Calculated properties

the (112̄0) InScSe₂ surface (R3m) (3.8 Å slab) was studied in DFT (r2SCAN), where its surface energy equals 0.37 J/m².